Calculations on Ag on Zn's site in wurtzite ZnO (P63mc) (charge 0, spin 1/2, about C3v symmetry) with DD-PBE0 on HSE06 geometries yield a net spin magnetization summed over all Ag sites of 0.45 electrons, a net spin magnetization summed over all O sites of 0.54 electrons and a net spin magnetization summed over all Zn sites of 0.01 electrons.
With HSE, we obtain for Ag on Si's site next to interstitial H in diamond cubic Si (Fd-3m) (charge +1, spin 1/2, about C1 symmetry) a net spin magnetization summed over all Ag sites of 0.13 electrons, a net spin magnetization summed over all H sites of 0.03 electrons and a net spin magnetization summed over all Si sites of 0.84 electrons.
With DD-PBE0 on HSE06 geometries, we obtain for Ag_Si in low quartz (silica) (-2 charge state, S = 1/2, symmetry close to C2) a net spin magnetization summed over all Ag sites of 0.65 electrons, a net spin magnetization summed over all O sites of 0.34 electrons and a net spin magnetization summed over all Si sites of 0.01 electrons.